DFT results

vacuum-separated HfO$_{2}$ (110) slab containing 2 cation planes and constructed from the nonpolar orthorhombic structure (space group Pbcn), indexed on a 4.9 × 5.7 × 5.2 Å cell, bare by r²SCAN+rVV10 (remark: not checked against measurements) → diagonal component of the surface stress tensor along the 5.20 Å cell edge (tension positive) -3.37 N/m, τ$_{⊥}$ (surface stress normal to the 5.20 Å cell edge, tension positive) -0.37 N/m, absolute in-plane shear surface stress parallel to the 5.20 Å cell edge 0.01 N/m
isolated slab with 12 metal-atom layers built from bulk P42/nmc ZrO$_{2}$ in the (100) orientation, indexed on a 3.6 × 3.6 × 5.2 Å cell, bare by r²SCAN+rVV10 (remark: not checked against measurements) → diagonal component of the surface stress tensor along the 5.20 Å cell edge (tension positive) -5.32 N/m, τ$_{⊥}$ (surface stress normal to the 5.20 Å cell edge, tension positive) 8.59 N/m, absolute in-plane shear surface stress parallel to the 5.20 Å cell edge 0.05 N/m
unsupported (11$\bar{2}$0) nanosheet of 8 cation layers taken from the wurtzite polymorph of ZnO (P6_3mc), bare by r²SCAN+rVV10 (remark: not checked against measurements) → diagonal component of the surface stress tensor along the 5.20 Å cell edge (tension positive) -0.80 N/m, τ$_{⊥}$ (surface stress normal to the 5.20 Å cell edge, tension positive) -0.30 N/m, absolute in-plane shear surface stress parallel to the 5.20 Å cell edge 0.00 N/m